Calculated properties

At the DFT-PBEsol level, Li2PbPH in No. 63 shows an electronic density of states near the Fermi level (within about 0.4 eV) of 0.167 states/eV per atom. At the DFT-PBEsol level, Nb2Co2Ga in No. 127 shows an electronic density of states near the Fermi level (within about 0.4 eV) of 0.634 states/eV per atom. At the r2SCAN+D3(BJ) level, Hf2ZrSnS7Te in No. 6 (2/2 superlattice) shows an electronic density of states near the Fermi level (within about 0.4 eV) of 0.083 states/eV per atom. At the rMGGAC level, MgLa2N2 in I4/mmm shows an electronic density of states near the Fermi level (within about 0.4 eV) of 0.329 states/eV per atom. At the HISS level, TiTa in No. 59 shows an electronic density of states near the Fermi level (within about 0.4 eV) of 0.890 states/eV per atom. At the LAK level, PdNiGe in P4/nmm shows an electronic density of states near the Fermi level (within about 0.4 eV) of 0.204 states/eV per atom. At the DFT-r2SCAN level, RhZn2Ga in No. 11 shows an electronic density of states near the Fermi level (within about 0.4 eV) of 0.328 states/eV per atom. At the DFT-HSE06 level, Ca2La2Zn2Al in R-3m (2 + 2 superlattice) shows an electronic density of states near the Fermi level (within about 0.4 eV) of 0.864 states/eV per atom. According to DFT-PBEsol, Cr2Rh in Fd-3m has an electronic density of states near the Fermi level (within about 0.4 eV) of 0.893 states/eV per atom. At the r2SCAN-L level, Ni5CuIn2 in No. 166 shows an electronic density of states near the Fermi level (within about 0.4 eV) of 0.800 states/eV per atom. At the MS-PBEl level, Ta5Mn in Cmmm shows an electronic density of states near the Fermi level (within about 0.4 eV) of 0.962 states/eV per atom. According to DFT-PBEsol, Ir3PtNi2 in P3m1 has an electronic density of states near the Fermi level (within about 0.4 eV) of 1.471 states/eV per atom, a spin polarisation near the Fermi level of -22.76 % and a maximum local spin moment of 0.702 μB. At the vdW-DF-cx level, CoPdMnNi in No. 160 (1/1 superlattice) (remark: doubtful) shows an electronic density of states near the Fermi level (within about 0.4 eV) of 1.512 states/eV per atom, a spin polarisation near the Fermi level of -18.92 % and a maximum local spin moment of 1.146 μB. At the DFT-r2SCAN level, Y2FeAu in No. 123 shows an electronic density of states near the Fermi level (within about 0.4 eV) of 0.943 states/eV per atom and a spin polarisation near the Fermi level of -35.17 %. According to DFT-r2SCAN, PtInSi in No. 129 has an electronic density of states near the Fermi level (within about 0.4 eV) of 0.308 states/eV per atom. At the rSCAN level, Ti6AlSn in No. 187 (1/1 superlattice) shows an electronic density of states near the Fermi level (within about 0.4 eV) of 0.984 states/eV per atom. According to r2SCAN+rVV10, δ′-niobium nitride in No. 194 has an electronic density of states near the Fermi level (within about 0.4 eV) of 0.193 states/eV per atom. According to DFT-HSE06, La2Y2Mg2AlGa in No. 99 (1/1 superlattice) has an electronic density of states near the Fermi level (within about 0.4 eV) of 0.537 states/eV per atom. At the r2SCAN+D3(BJ)-ATM level, Hf3Nb3Sn2 in No. 148 (2/2 superlattice) shows an electronic density of states near the Fermi level (within about 0.4 eV) of 0.939 states/eV per atom. According to DFT-r2SCAN, ZrTiPt2Ni2Cd2 in P-4m2 (1 + 1 superlattice) has an electronic density of states near the Fermi level (within about 0.4 eV) of 0.649 states/eV per atom. According to optB88-vdW, Sc3ZnN in No. 221 has an electronic density of states near the Fermi level (within about 0.4 eV) of 0.884 states/eV per atom. At the mBEEF level, Cr2B in I4/mcm shows an electronic density of states near the Fermi level (within about 0.4 eV) of 0.754 states/eV per atom. According to DFT-PBEsol, La2Pd2Ga4SiGe in No. 31 (2/2 superlattice) has an electronic density of states near the Fermi level (within about 0.4 eV) of 0.273 states/eV per atom. At the DFT-r2SCAN level, HfZrTiRuN4 in No. 10 (1/1 superlattice) shows an electronic density of states near the Fermi level (within about 0.4 eV) of 0.567 states/eV per atom. At the rMS-RPBEl level, LuScCu2Si2 in No. 187 (2/2 superlattice) shows an electronic density of states near the Fermi level (within about 0.4 eV) of 0.403 states/eV per atom. At the DFT-PBEsol level, Ti3V3MoFe in No. 148 (2/2 superlattice) shows an electronic density of states near the Fermi level (within about 0.4 eV) of 1.291 states/eV per atom. At the DFT-PBEsol level, Pd6SnPb in No. 225 (1/1 superlattice) (remark: doubtful: the k-mesh, or the interpolation on it, may be too coarse) shows an electronic density of states near the Fermi level (within about 0.4 eV) of 0.439 states/eV per atom. At the DFT-PBEsol level, Fe3CoPt2 in No. 10 shows an electronic density of states near the Fermi level (within about 0.4 eV) of 0.772 states/eV per atom, a spin polarisation near the Fermi level of -29.92 % and a maximum local spin moment of 2.780 μB. According to PBEsol+SOC, A15 niobium-germanium has an electronic density of states near the Fermi level (within about 0.4 eV) of 1.134 states/eV per atom. At the DFT-HSE06 level, Zr6CdIn in No. 200 (1/1 superlattice) (remark: doubtful: the average over energy may be far from the value at the Fermi level itself, and can even change the other way) shows an electronic density of states near the Fermi level (within about 0.4 eV) of 0.626 states/eV per atom. At the AM05 level, La2PdPtGe4 in No. 38 (1/1 superlattice) shows an electronic density of states near the Fermi level (within about 0.4 eV) of 0.399 states/eV per atom. At the DFT (LDA) level, Ti2GaZn3 in No. 166 shows an electronic density of states near the Fermi level (within about 0.4 eV) of 0.969 states/eV per atom and a maximum local spin moment of 0.000 μB.